First-principles data

| compound | system | method | remark | result |
|---|---|---|---|---|
| amorphous InZnO_x (In/Zn = 1/5) | Zn atom (bonded to 4 O; 3.38 Å from the defect) at an O vacancy with one H 2.6 Å away (charge +1; as H on metal; the missing O was bonded to 1 In and 3 Zn; the metals nearest to the vacant site are Zn at 2.4 Å, Zn at 2.6 Å, Zn at 2.7 Å, In at 2.9 Å and Zn at 3.1 Å) | r²SCAN | such values missed their lab check; a learned potential made the glass; includes a lasting rearrangement of the glass | nuclear quadrupole coupling constant C_Q of ⁶⁷Zn -21.2 MHz; electric field gradient asymmetry parameter 0.82 |
| amorphous Ga-Zn oxide (Ga:Zn = 1:2) | Zn atom (bonded to 4 O; 2.29 Å from the defect) at interstitial H (charge -1; as H on metal; nearest metals Zn at 1.6 Å, Zn at 1.7 Å, Zn at 2.3 Å, Zn at 2.5 Å and Ga at 2.9 Å) | r²SCAN | such values missed their lab check; a learned potential made the glass; usually not the lowest form at this charge | nuclear quadrupole coupling constant C_Q of ⁶⁷Zn 11.1 MHz; electric field gradient asymmetry parameter 0.79 |
| amorphous InZnO_x (In/Zn = 1/1) | Zn atom (bonded to 5 O; 2.32 Å from the defect) at interstitial H (charge -1; as a hydroxyl; nearest metals In at 2.2 Å, Zn at 2.3 Å, Zn at 2.3 Å, Zn at 2.5 Å and Zn at 2.8 Å) | r²SCAN | such values missed their lab check; a learned potential made the glass; it may ionize in a larger cell; metals trap two of the electrons, and in HSE06 such forms are almost never as stable as charge +1 | nuclear quadrupole coupling constant C_Q of ⁶⁷Zn 16.9 MHz; electric field gradient asymmetry parameter 0.62 |
| amorphous Ga-Zn oxide (Ga:Zn = 2:1) | Zn atom (bonded to 4 O; 3.94 Å from the defect) at an O vacancy (charge 0; the missing O was bonded to 2 Ga and 1 Zn; nearest metals Zn at 1.6 Å, Ga at 1.7 Å, Ga at 2.4 Å, Ga at 3.1 Å and Ga at 3.2 Å) | HSE06 on r2SCAN geometries | such values missed their lab check; a learned potential made the glass | nuclear quadrupole coupling constant C_Q of ⁶⁷Zn 49.5 MHz |
| amorphous In-Ga-Zn oxide (In:Ga:Zn = 1:3:6) | Zn atom (bonded to 4 O; 2.05 Å from the defect) at an O vacancy with one H 4.0 Å away (charge -1; as H on metal; the missing O was bonded to 2 Ga and 2 Zn; the metals nearest to the vacant site are Ga at 1.3 Å, Zn at 1.8 Å, Zn at 2.0 Å, Zn at 3.1 Å and Ga at 3.6 Å) | LAK on r2SCAN geometries | such values missed their lab check; a learned potential made the glass; metals trap two of the electrons, and in HSE06 such forms are almost never as stable as charge +1; includes a lasting rearrangement of the glass; the sign means little, as η is near 1 | nuclear quadrupole coupling constant C_Q of ⁶⁷Zn 19.8 MHz |
| amorphous InZnO_x (In/Zn = 1/2) | Zn atom (bonded to 5 O at 1.95 to 2.46 Å), defect-free, quenched sample 3 | r2SCAN with semicore states | such values missed their lab check; a learned potential made the glass | nuclear quadrupole coupling constant C_Q of ⁶⁷Zn 30.6 MHz |
| amorphous In-Ga-Zn-O (In:Ga:Zn = 1:1:4) | Zn atom (bonded to 5 O; 3.99 Å from the defect) at interstitial H (charge -1; as H on metal; nearest metals In at 1.8 Å, In at 2.1 Å, Zn at 2.2 Å, Zn at 2.4 Å and Zn at 3.2 Å) | LAK on r2SCAN geometries | such values missed their lab check; a learned potential made the glass; usually not the lowest form at this charge | nuclear quadrupole coupling constant C_Q of ⁶⁷Zn -13.0 MHz |
| amorphous In-Ga-Zn-O (In:Ga:Zn = 1:3:2) | Zn atom (bonded to 4 O; 3.44 Å from the defect) at an O vacancy holding two H (charge 0; as two H on metals; the missing O was bonded to 2 Ga and 2 Zn; nearest metals Zn at 1.9 Å, Ga at 2.0 Å, Ga at 2.1 Å, Zn at 2.4 Å and Zn at 3.4 Å) | LAK on r2SCAN geometries | such values missed their lab check; a learned potential made the glass | nuclear quadrupole coupling constant C_Q of ⁶⁷Zn 27.9 MHz |
| amorphous In-Ga-Zn oxide (In:Ga:Zn = 1:2:1) | Zn atom (bonded to 5 O; 3.83 Å from the defect) at interstitial H (charge -1; as H on metal; nearest metals Ga at 1.6 Å, Ga at 1.8 Å, Ga at 2.8 Å, In at 3.0 Å and Ga at 3.2 Å) | r²SCAN | such values missed their lab check; a learned potential made the glass; usually not the lowest form at this charge | nuclear quadrupole coupling constant C_Q of ⁶⁷Zn 18.5 MHz; electric field gradient asymmetry parameter 0.22 |
| amorphous In-Ga-Zn-O (In:Ga:Zn = 5:1:6) | Zn atom (bonded to 4 O; 3.67 Å from the defect) at an O vacancy holding one H (charge +1; as H on metal; the missing O was bonded to 2 In and 1 Ga; nearest metals Ga at 1.8 Å, In at 2.5 Å, In at 2.5 Å, Zn at 3.2 Å and In at 3.6 Å) | HSE06 on r2SCAN geometries | such values missed their lab check; a learned potential made the glass | nuclear quadrupole coupling constant C_Q of ⁶⁷Zn 19.6 MHz |
| amorphous In-Ga-Zn-O (In:Ga:Zn = 1:1:2) | Zn atom (with a share of the trapped electrons; neighbours O at 1.93, 1.95 and 1.98 Å; nearest metal Ga at 2.47 Å; 1.49 Å from the defect) at an O vacancy (charge 0; the missing O was bonded to 2 Ga and 1 Zn; nearest metals Zn at 1.5 Å, Ga at 1.8 Å, Ga at 2.1 Å, Zn at 3.1 Å and Zn at 3.3 Å) | HSE06 on r2SCAN geometries | such values missed their lab check; a learned potential made the glass; includes a lasting rearrangement of the glass; the sign means little, as η is near 1 | nuclear quadrupole coupling constant C_Q of ⁶⁷Zn 17.2 MHz; electric field gradient asymmetry parameter 0.78 |
| amorphous InZnO_x (In/Zn = 2/1) | Zn atom (bonded to 4 O at 1.93 to 2.03 Å) (the lower in coupling of 2 such), defect-free, quenched sample 4 | LAK on r2SCAN geometries | such values missed their lab check; a learned potential made the glass | nuclear quadrupole coupling constant C_Q of ⁶⁷Zn -15.9 MHz |
| amorphous In-Ga-Zn-O (In:Ga:Zn = 2:1:3) | Zn atom (bonded to 4 O; 3.25 Å from the defect) at interstitial H (charge -1; as a hydroxyl; nearest metals Zn at 2.4 Å, Ga at 2.4 Å, Zn at 2.4 Å, Zn at 2.7 Å and Ga at 3.1 Å) | LAK on r2SCAN geometries | such values missed their lab check; a learned potential made the glass; it may ionize in a larger cell; metals trap two of the electrons, and in HSE06 such forms are almost never as stable as charge +1 | nuclear quadrupole coupling constant C_Q of ⁶⁷Zn 25.5 MHz |
| amorphous In-Ga-Zn-O (In:Ga:Zn = 1:4:1) | Zn atom (bonded to 4 O; 3.10 Å from the defect) at interstitial H (charge -1; as H on metal; nearest metals In at 1.9 Å, Ga at 1.9 Å, Zn at 2.6 Å, Ga at 2.8 Å and Zn at 3.1 Å) | r²SCAN | such values missed their lab check; a learned potential made the glass; usually not the lowest form at this charge; includes a lasting rearrangement of the glass | nuclear quadrupole coupling constant C_Q of ⁶⁷Zn 16.5 MHz; electric field gradient asymmetry parameter 0.47 |
| amorphous In-Ga-Zn-O (In:Ga:Zn = 4:2:3) | Zn atom (bonded to 5 O; to 4 O without the defect; 3.23 Å from the defect) at an O vacancy holding one H (charge -1; as H on metal; the missing O was bonded to 1 In, 1 Ga and 2 Zn; nearest metals Zn at 1.6 Å, Ga at 1.7 Å, Zn at 2.0 Å, In at 2.6 Å and Zn at 3.2 Å) | LAK on r2SCAN geometries | such values missed their lab check; a learned potential made the glass; it may ionize in a larger cell; metals trap two of the electrons, and in HSE06 such forms are almost never as stable as charge +1 | nuclear quadrupole coupling constant C_Q of ⁶⁷Zn 38.5 MHz |
| amorphous GaZnO_x (Ga/Zn = 1/5) | Zn atom (bonded to 4 O; 3.82 Å from the defect) at interstitial H (charge -1; as H on metal; nearest metals Zn at 1.6 Å, Zn at 1.6 Å, Zn at 2.8 Å, Zn at 2.9 Å and Zn at 3.2 Å) | HSE06 on r2SCAN geometries | such values missed their lab check; a learned potential made the glass; usually not the lowest form at this charge; includes a lasting rearrangement of the glass | nuclear quadrupole coupling constant C_Q of ⁶⁷Zn 19.1 MHz |